formation of [Ag(NH₃)(H₂O)₃]⁺ from [Ag(H₂O)₅]⁺ and NH₃ in water with loss of 2 H₂O | ωB97M-V/C-PCM//B3LYP-D4 with no outer waters (remark: the same calculation in ωB97M-V/SMD missed its lab check; a structure keeps a stray imaginary mode) | log K for binding at 25 °C 6.1
gas-phase reaction [BMe2(NH2)]2 → 2 BMe2(NH2) | r2SCAN-D4//PBE0-D3(BJ) (remark: not checked against measurements) | ΔH_diss at 298 K 41.7 kJ/mol
unmodified copper (111), ordered monolayer of the phosphonic acid C12H27O3P (R-PO(OH)2 → RPO3H* + ½ H2, R = dodecyl), coverage 4.55 molecules nm⁻², 1 per surface cell | r2SCAN+rVV10 on rev-vdW-DF2 geometries (remark: this kind of calculation missed its lab check; such changes were mostly too negative) | work-function modification Δϕ due to the coating -1.09 eV
AlClI₂ on Al/Sc-terminated Al₃Sc(111) | rev-vdW-DF2 | adsorption zero-point energy difference, adsorbed minus free state 0 eV | net Bader charge of the adsorbate -0.93 e | change in work function due to adsorption of one adsorbate per 1.16 nm² 0.23 eV | highest harmonic vibrational frequency of the adsorbate 404 cm⁻¹
Mo₆InS₈ Chevrel phase, at the r2SCAN equilibrium geometry | r2SCAN + Boltzmann transport with a constant relaxation time (remark: this method missed its lab check on Hall coefficients for a constant mean free path; the mean Hall coefficient's sign depends on the scattering that is assumed) | ordinary low-field Hall coefficient R_H for B ∥ a at 295 K (negative for electrons) -3.84 ×10⁻¹⁰ m³/C | weak-field ordinary Hall constant at 295 K for a c-axis field (positive if hole-like) -1.13 ×10⁻¹⁰ m³/C | ordinary ⟨R_H⟩ (295 K, B → 0, orientation average) -2.94 ×10⁻¹⁰ m³/C
fivefold-coordinated site on ScF₃(100), ligand transfer F* + AlCl(CH3)2 → CH3* + AlFCl(CH3), which hands CH3 to a top Sc atom (originally bonded to 5 F), 1.62 nm^2 surface supercell | transition-state theory on HSE06-D3(BJ)//r2SCAN+rVV10 (remark: r2SCAN+rVV10 missed its lab check on barriers; a higher saddle may lie on the way; a lower path may exist; the barrier may be largely the molecule's release from another site; the products lie above the transition state) | log10 of the kinetic constant in s⁻¹ for the adsorbed molecule passing over the barrier at 150 °C 1.8 | log10 of the kinetic constant in s⁻¹ for the adsorbed molecule passing over the barrier at 250 °C 3.6 | log10 of the kinetic constant in s⁻¹ for the adsorbed molecule passing over the barrier at 350 °C 4.8
amorphous TiO₂ film surface with an areal OH density of 4.1/nm², H2O adsorbed on a full inhibitor layer of acetylacetone (enol) (bound by Hacac + OH* → C5H7O2* + H2O; 2.0 per nm²), simulation cell cross-section 1.46 nm² | r2SCAN+rVV10 (remark: one patch of a glass that a learned potential made) | change in surface dipole moment per simulation cell upon adsorption (positive when its positive end faces outward) -0.06 e Å | vibrational zero-point term in the adsorption energy 0.10 eV | adsorption entropy ΔS_ads at 250 °C and 1 bar, harmonic approximation -140 J/(mol K)
amorphous oxide with a metal composition of In:Ga:Zn = 3:1:1, O atom (bonded to 2 In and 2 Ga at 1.84 to 2.51 Å), melt-quench model no. 4, without defects | LAK on r2SCAN geometries (remark: such values missed their lab check; a learned potential made the glass) | ¹⁷O quadrupole coupling constant (C_Q) 3.00 MHz
atomic Si adsorbed on Al-terminated Al3Ti(110) | RPBE//rev-vdW-DF2 (remark: the same calculation in rev-vdW-DF2 missed its lab check) | reaction energy of formation from gaseous SiH₄ and gaseous H₂ -0.10 eV
(110) face of GaAs with no preadsorbed species, etch step HCl(g) → Cl (on 1 Ga) + H (on 1 As) (HCl splitting its H-Cl bond, starting over Ga and As), supercell cross-section 1.35 nm² | r2SCAN+rVV10 | scissile Cl–H bond length in the transition structure 1.65 Å | lower limit on the imaginary-mode frequency ν_i at the saddle point 746 cm⁻¹
CCCC* + C2* formation from open-chain C6* on CoSi₂(111) with Si termination, chain-C6: a chain of bare carbon atoms | RPBE//rev-vdW-DF2 (remark: not checked against measurements; the surface itself rearranges) | energy change of the surface reaction, each species adsorbed on its own 0.30 eV
Mo(321) with adsorbed CH₃C(CH)N | RPBE//rev-vdW-DF2 (remark: the same calculation in rev-vdW-DF2 missed its lab check) | E_form (ref. CH₄(g), NH₃(g), H₂(g)) 2.47 eV
gas-phase ion-pair formation e⁻ + Mg(OH)(OtBu) → Mg(OtBu)⁺ (rearranged) + OH⁻ + e⁻ | PBE0-D3(BJ)//ωB97X-D3(BJ) (remark: not checked against measurements) | thermochemical threshold at 0 K 9.92 eV
p-OSG (SiCOH) with 2 CH3 per 3 Si (cell composition Si₂₇C₁₈O₄₅H₅₄), reaction Si-CH3 + HCl → Si-Cl + CH4 of one molecule with one Si-CH3 bond, for one representative 1.83 Å Si–C bond, attacked Si coordinated by 3 O and 1 C, leaving C by 3 H and 1 Si, at 110°, 110° and 112° to the breaking bond | PBE0-D3(BJ) on r2SCAN+rVV10 geometries (remark: not checked against measurements; the glass is a bond-switching model) | pre-reaction complex (PRC) formation energy from the free gas molecule and the empty glass host -0.36 eV
amorphous In-Zn oxide (In:Zn = 1:3), O atom (neighbours Zn at 2.05 Å (which has 4 O), Zn at 2.05 Å (4 O), Zn at 2.13 Å (3 O), In at 2.16 Å (5 O); 1.91 Å from the defect) at an O vacancy (charge 0; the missing O was bonded to 1 In and 3 Zn; nearest metals Zn at 1.4 Å, Zn at 1.8 Å, In at 2.0 Å, Zn at 2.5 Å and Zn at 3.1 Å) | r2SCAN ΔSCF (remark: not checked against measurements; a learned potential made the glass; the structure isn't a minimum in HSE06) | E_B(O 1s) − ⟨E_B(O 1s, defect-free film)⟩ -0.16 eV
Ca₃Hf₂O₇ member of the Ruddlesden-Popper homologous series, stress-free crystal, space group 36 (Cmc21), undistorted RP cell directions, a no longer than b | GGA-PBEsol (remark: the same calculation in PBEsol on the r2SCAN+rVV10 structure missed its lab check) | a-axis high-frequency permittivity ε_∞ 4.22 | bb component of the electronic dielectric tensor 4.22 | ε_∞ along c 4.14
gas-phase reaction CF2CCHC(CF2)OH → CF2CCCCF2 + H2O | ωB97M-V//PBE0-D3(BJ) (remark: not checked against measurements) | molar enthalpy of reaction at 298 K 135.1 kJ/mol
adlayer of chd on Ru(101̄1), 0.93 nm² cell, chd: 1,3-cyclohexadiene | optB88-vdW//rev-vdW-DF2 (remark: not checked against measurements; a forced packing, past saturation) | adsorption energy per adsorbate averaged over the adlayer, 4.3 per square nanometre, negative if bound -0.97 eV
hexagonal trisilicon tetranitride in P6₃/m, #176, β-Si₃N₄-type phase, tensile loading in the [21̄1̄3] direction, all other stresses zero | GGA-PBEsol (remark: not checked against measurements; the crystal gives way abruptly) | engineering strain at the peak of the tensile stress–strain curve 17.5 %
CH3C(CH2)OH adsorbed on Rh(211) | RPBE//rev-vdW-DF2 (remark: the same calculation in rev-vdW-DF2 missed its lab check) | E_ads (negative if bound) -0.70 eV | E_form (ref. CH₄(g), H₂O(g), H₂(g)) 3.02 eV
EtSH adsorbed on AlN(0001), with NH2 on three in four of the top Al atoms and NH3 on the rest, adsorbed without dissociation, 1.00/nm² | ωB97M-V//r2SCAN+rVV10 (remark: not checked against measurements; the slab has an unscreened polarization field) | adsorption energy E_ads (negative = exothermic) -0.40 eV
amorphous SiO2 with 4.1 OH per nm², reaction O-H* + SiCl4 → O-SiCl3* + HCl (first ligand exchange), 1.45 nm² cell | transition-state theory on rev-vdW-DF2//r2SCAN+rVV10 (remark: r2SCAN+rVV10 missed its lab check on barriers; one patch of a glass that a learned potential made) | log10 of the reaction rate per free site in s⁻¹ from the gas at 1 Torr and 100 °C -8.0 | log10 of the reaction rate per free site in s⁻¹ from the gas at 1 Torr and 200 °C -6.2 | log10 of the reaction rate per free site in s⁻¹ from the gas at 1 Torr and 300 °C -5.1 | log10 of the reaction rate per free site in s⁻¹ from the gas at 1 Torr and 400 °C -4.3 | log10[k(100 °C)/s⁻¹], starting from the adsorbed state -3.9 | log10[k(200 °C)/s⁻¹], starting from the adsorbed state -0.8
am-Al₂O₃ with a surface OH concentration of 7.2 per nm², C atom (bonded to 2 H and 2 F) of intact adsorbed CH2F2, surface coverage 0.90 nm⁻² | r2SCAN ΔSCF on r2SCAN+rVV10 geometries (remark: not checked against measurements; one small patch, and a learned potential made the glass; the surface is metastable, as it has a lower form; less sure, as electrons probably drifted into a level that the hole pulls down) | C 1s CLS (reference: C bonded to 2 H and 2 F in CH₂F₂ gas) -0.55 eV | final-state term of ΔE_B(C 1s) relative to C coordinated to 2 H and 2 F in gaseous CH₂F₂ -1.19 eV
gas-phase reaction MoOCl4 + SiH(OSiH3)3 → MoH(O)Cl3 + SiCl(OSiH3)3, second reactant: a molecular model of a hydride; surface modeled: silica | transition-state theory with Eckart tunneling on ωB97M-V//ωB97X-D3(BJ) (remark: not checked against measurements; part of the path wasn't followed, so the barrier may be higher) | log₁₀[k_∞(100 °C)/(cm³ molec⁻¹ s⁻¹)] -24.4 | log₁₀[k_∞(200 °C)/(cm³ molec⁻¹ s⁻¹)] -22.6 | log₁₀[k_∞(300 °C)/(cm³ molec⁻¹ s⁻¹)] -21.5 | log₁₀[k_∞(400 °C)/(cm³ molec⁻¹ s⁻¹)] -20.6
decomposition N(CH₃)₂* → CH₃NCH₂* + H* over Si-terminated PtSi(011), indexed with b < a < c | rev-vdW-DF2 | C-H separation at the saddle point for the dissociating bond 1.67 Å | modulus of the imaginary harmonic frequency of the transition structure on a rigid slab 708 cm⁻¹ | net charge on the adsorbate at the saddle point (Bader partitioning) -0.74 e | ΔZPE‡ (forward) -0.14 eV
H-covered Si(001)-(2×1) with rebonded SB step edges, apart from the reacting sites, reaction B(CH3)3(g) → B(CH3)2* + CH3* (dissociative adsorption) at two neighbouring rebonded atoms at a step's foot (bare Si and bare Si), periodic surface cell, 4.73 nm² | transition-state theory on ωB97M-V//r2SCAN+rVV10 (remark: r2SCAN+rVV10 missed its lab check on barriers) | log10 of the reaction rate per free site in s⁻¹ from the gas at 1 Torr and 400 °C 4.3 | log10 of the reaction rate per free site in s⁻¹ from the gas at 1 Torr and 600 °C 3.4 | log10 of the reaction rate per free site in s⁻¹ from the gas at 1 Torr and 800 °C 2.8 | log10 of the reaction rate per free site in s⁻¹ from the gas at 1 Torr and 1000 °C 2.5 | log10[k(400 °C)/s⁻¹], starting from the adsorbed state 11.8 | log10[k(600 °C)/s⁻¹], starting from the adsorbed state 12.0
cubic aluminium antimonide, interstitial hydrogen, charge state -1, free-carrier scattering neglected, defect concentration 1 × 10²⁰ cm⁻³, T = 300 K, RTA | r2SCAN + T-matrix and Boltzmann transport (remark: this method missed its lab check on dopants that give free carriers; the defect's scattering is probably a little low) | phonon frequency f_50 at 50% of the accumulated κ_ph 1.1 THz | phonon mean free path Λ corresponding to a normalized cumulative thermal conductivity of 50% 570 nm
non-crystalline In-Zn oxide of metal composition In:Zn = 5:1, In atom (neighbours O at 2.03, 2.04, 2.15 and 2.17 Å; nearest metal In at 3.07 Å; 2.57 Å from the defect) at an O vacancy (charge +1; the missing O was bonded to 2 In and 1 Zn; nearest metals In at 1.6 Å, Zn at 2.1 Å, In at 2.5 Å, In at 2.6 Å and Zn at 2.7 Å) | r²SCAN (remark: not checked against measurements; a learned potential made the glass; it may ionize in a larger cell; this method's Ga and In couplings were 30 to 70% too small in two measured radicals; the isotropic part lacks core polarization; this form is never the stable one in HSE06) | isotropic ¹¹⁵In HFCC 387 MHz | smallest-magnitude principal value of the ¹¹⁵In hyperfine tensor 370 MHz | ¹¹⁵In HFCC (intermediate-magnitude principal component) 376 MHz | largest-magnitude principal value of the ¹¹⁵In hyperfine tensor 415 MHz
wurtzite AlN alloyed with Sb at 16.7% of the cation sites, zero external stress, random alloy modelled by one Al₄₀Sb₈N₄₈ SQS, no domain walls | r²SCAN (remark: not checked against measurements) | elastic stiffness C11 312 GPa | elastic stiffness C12 110 GPa | elastic stiffness C13 95 GPa | elastic stiffness C33 326 GPa | elastic stiffness C44 92 GPa
the aqueous reaction CH3C(O)OOH + H14OSi9 (SMILES O[Si]12[SiH2][SiH]3[SiH2][SiH]([SiH2][SiH]1[SiH2]3)[SiH2]2) → CH3COOH + H14O2Si9 (SMILES O[Si]12O[SiH]3[SiH2][SiH]([SiH2][SiH]([SiH2]3)[SiH2]1)[SiH2]2), undissociated molecules at 1 mol/L in pure water, no explicit solvent | PBE0-D3(BJ)/SMD//B3LYP-D4 (remark: checked against only a few measurements) | Gibbs free energy change for the reaction at 25 °C -481.5 kJ/mol
gas-phase reaction YCp3(NH2Me) → YCp3 + MeNH2 | a collision-limit estimate on PBE0-D3(BJ) (remark: not checked against measurements) | log10(k∞,max/s⁻¹) at 200 °C 9.1 | log10(k∞,max/s⁻¹) at 300 °C 10.6 | log10(k∞,max/s⁻¹) at 400 °C 11.6
amorphous SiN:H containing 20 at.% hydrogen (modeled as Si₄₄N₆₂H₂₆), reaction Si-H + HF → Si-F + H2 of one molecule with one Si-H bond, local environment of one 1.49 Å bond selected for low product-state energy: target Si linked to 1 H and 3 N, outgoing H to 1 Si | transition-state theory on r2SCAN+rVV10 (remark: not checked against measurements; the glass is a bond-switching model; may be several orders of magnitude too high; no tunnelling or back reaction) | log₁₀ of the elementary-step rate constant in s⁻¹ once the molecule has reached the bond, at 25 °C -2.6 | lg r at 25 °C (reaction frequency r per bond in s⁻¹, gas uptake equilibrated at 1 bar) -8.1